Computed values

- NbTiGe (Ima2, No. 46): DFT-r2SCAN unit-cell edge length a 5.176 angstrom, b lattice parameter 6.200 angstrom, c-axis lattice parameter 6.184 angstrom, ρ_calc 7.143 g/cm³, ⟨dNN⟩ 2.641 angstrom
- Co3Cr2VTa6 (Immm, No. 71): SevenNet-l3i5 (machine-learned potential) lowest q = 0 optical phonon frequency ν_opt (minus sign if imaginary) 52.97 cm^-1
- AgRbGe2 (P4/mmm, No. 123): AM05 (remark: without LO-TO splitting) highest-frequency Γ mode without LO–TO splitting 407 cm^-1
- SnAg2GeBr6 (R3, No. 146), uniaxial [0001] strain of -1.5%: DFT-HSE06 calculated bandgap energy 3.58 eV